Calculated properties

[DFT-r2SCAN] amorphous oxide of Ga and Zn in the atomic ratio 1:1, Ga atom (bonded to 4 O; 3.96 Å from the defect) at an O vacancy (charge 0; the missing O was bonded to 2 Ga and 1 Zn; nearest metals Ga at 1.5 Å, Ga at 1.7 Å, Zn at 2.5 Å, Ga at 3.5 Å and Ga at 3.8 Å) (remark: not checked against measurements; a learned potential made the glass; with the core hole its sign may differ): ΔEB(Ga 1s, initial state) with respect to the pristine-film Ga average = 0.14 eV, change in the atom's initial-state Ga 1s binding energy on introducing the defect = 0.02 eV
[DFT-r2SCAN] amorphous oxide of In and Ga in the atomic ratio 1:5, Ga atom (bonded to 4 O; 3.77 Å from the defect) at an O vacancy (charge 0; the missing O was bonded to 3 Ga; nearest metals Ga at 1.4 Å, Ga at 1.6 Å, Ga at 2.8 Å, Ga at 3.2 Å and Ga at 3.4 Å) (remark: not checked against measurements; a learned potential made the glass; with the core hole its sign may differ): ΔEB(Ga 1s, initial state) with respect to the pristine-film Ga average = 0.29 eV, change in the atom's initial-state Ga 1s binding energy on introducing the defect = 0.11 eV
[DFT-r2SCAN] a-InGaZnO4 obtained at a quenching rate of 270 K ps⁻¹, Ga atom (bonded to 4 O; 3.14 Å from the defect) at an O vacancy (charge +2; the missing O was bonded to 1 In, 1 Ga and 1 Zn; nearest metals Zn at 1.9 Å, In at 2.2 Å, Zn at 2.5 Å, Ga at 3.1 Å and Zn at 3.4 Å) (remark: not checked against measurements; a learned potential made the glass; includes a lasting rearrangement of the glass; without the cell's charged background, about 0.2 eV higher per unit of positive charge; with the core hole its sign may differ): ΔEB(Ga 1s, initial state) with respect to the pristine-film Ga average = 0.34 eV, change in the atom's initial-state Ga 1s binding energy on introducing the defect = 0.67 eV
[DFT-r2SCAN] amorphous mixed oxide of indium, gallium and zinc in the atomic proportions 1:4:1, Ga atom (bonded to 4 O; 3.05 Å from the defect) at interstitial H (charge +1; as a hydroxyl; nearest metals Ga at 2.4 Å, Ga at 2.4 Å, Ga at 2.8 Å, Zn at 3.0 Å and Ga at 3.1 Å) (remark: not checked against measurements; a learned potential made the glass; without the cell's charged background, about 0.2 eV higher per unit of positive charge; with the core hole its sign may differ): ΔEB(Ga 1s, initial state) with respect to the pristine-film Ga average = 0.05 eV, change in the atom's initial-state Ga 1s binding energy on introducing the defect = 0.09 eV